DFT results

[r²SCAN] Cu1 Ir1 Mg3 Y3 Zn1 in P-6, Ir-193 Moessbauer spectrometry: iridium isomer shift referenced to metallic iridium = 2.18 mm/s
[r2SCAN+rVV10] Ir1 Sb5 Y10 in Pmc2_1, Ir-193 Moessbauer spectrometry: iridium isomer shift referenced to metallic iridium = 2.86 mm/s